Calculated properties

PBEsol predicts that a neutral Ta interstitial in Ta2Se5 (space group Pbam) (28-atom cell) has a largest displacement of a host atom of 0.495 Å. r2SCAN gives neutral interstitial O (O_i) in calcite-type ferric borate (supercell size: 40 atoms) a largest displacement of a host atom of 0.729 Å. PBE gives neutral interstitial S (S_i) in galena (lead(II) sulfide) (space group Fm-3m) (supercell size: 32 atoms) a largest displacement of a host atom of 0.998 Å. PBEsol predicts that the neutral Li interstitial (Li_i) in SnSiGe2 (space group P3m1) (supercell size: 36 atoms) has a largest displacement of a host atom of 0.060 Å. rev-vdW-DF2 predicts that the neutral O interstitial (O_i) in 2H-tungsten disulphide (supercell size: 24 atoms) has a largest displacement of a host atom of 0.293 Å. PBEsol predicts that the neutral Cu interstitial (Cu_i) in CaMgZn4As4 (space group P-1) (supercell size: 30 atoms) has a largest displacement of a host atom of 0.610 Å. r2SCAN gives neutral interstitial C (C_i) in Zr2CSn MAX phase (supercell size: 32 atoms) a largest displacement of a host atom of 0.649 Å. PBEsol gives a neutral O interstitial in ZrTaC2 (space group P4/mmm) (32-atom cell) a largest displacement of a host atom of 0.389 Å. PBE+D3(BJ) predicts that a neutral O interstitial in vulcanite (CuTe) (space group Pmmn) (32-atom cell) has a largest displacement of a host atom of 0.290 Å. PBEsol gives a neutral In interstitial in zinc-blende InAs (space group F-43m) (32-atom cell) a largest displacement of a host atom of 0.144 Å. PBE gives a neutral H interstitial in Cd4Zn2S5Se (space group P1) (24-atom cell) a largest displacement of a host atom of 0.542 Å. r2SCAN gives the neutral H interstitial (H_i) in scandium aluminate (ScAlO3) (space group R3c) (supercell size: 70 atoms) a largest displacement of a host atom of 0.168 Å. PBE predicts that the neutral H interstitial (H_i) in magnesium germanium nitride (MgGeN2) (space group R-3m) (supercell size: 28 atoms) has a largest displacement of a host atom of 0.298 Å. r2SCAN predicts that neutral interstitial C (C_i) in HfNbW2C3 (space group R3m) (supercell size: 28 atoms) has a largest displacement of a host atom of 0.148 Å. PBEsol predicts that neutral interstitial Ga (Ga_i) in GaAl3N4 (space group P3m1) (supercell size: 32 atoms) has a largest displacement of a host atom of 0.822 Å. PBE predicts that neutral interstitial Nb (Nb_i) in LaYNb2O8 (space group C2) (supercell size: 24 atoms) has a largest displacement of a host atom of 0.278 Å. rev-vdW-DF2 gives neutral interstitial W (W_i) in WSeTe (space group P-6m2) (supercell size: 24 atoms) a largest displacement of a host atom of 1.277 Å. PBE predicts that the neutral H interstitial (H_i) in CrB-type nickel monoboride (supercell size: 24 atoms) has a largest displacement of a host atom of 0.078 Å. r2SCAN predicts that the neutral O interstitial (O_i) in Hf3Zr2N5 (space group R-3m) (supercell size: 40 atoms) has a largest displacement of a host atom of 0.273 Å. PBE predicts that the neutral H interstitial (H_i) in InAlNSb (space group P3m1) (supercell size: 36 atoms) has a largest displacement of a host atom of 0.598 Å. PBEsol gives a neutral Sn interstitial in Sn4S7Te (space group R3m) (24-atom cell) a largest displacement of a host atom of 0.156 Å. r²SCAN+D3(BJ) predicts that neutral interstitial Cl (Cl_i) in zirconium trichloride (ZrCl3) (space group P6_3/mcm) (supercell size: 24 atoms) has a largest displacement of a host atom of 0.895 Å. PBE+D3(BJ) predicts that the neutral H interstitial (H_i) in Ta2W2Se5Te3 (space group P3m1) (supercell size: 36 atoms) has a largest displacement of a host atom of 0.052 Å. PBEsol predicts that a neutral F interstitial in CaF2 (space group Fm-3m) (24-atom cell) has a largest displacement of a host atom of 0.084 Å.